Calculated properties

At the Boltzmann equation in r2SCAN+rVV10 level, Gd2 I2 Sn1 in R-3m (temperature: 300) shows a mean relative phonon linewidth at 300 K (dispersion-corrected r2SCAN) of 0.8 % and a proportion of κL due to wave-like phonon tunnelling at 300 K (Boltzmann equation, r2SCAN) of 1.52 %.
According to Boltzmann equation in r2SCAN+rVV10, Bi1 Sb3 Te3 in R3m (temperature: 300) has a mean relative phonon linewidth at 300 K (dispersion-corrected r2SCAN) of 2.0 % and a proportion of κL due to wave-like phonon tunnelling at 300 K (Boltzmann equation, r2SCAN) of 7.18 %.
According to Boltzmann equation in r2SCAN+rVV10, Cd1 Hg2 Se3 in Cc has a mean relative phonon linewidth at 300 K (dispersion-corrected r2SCAN) of 10.0 %.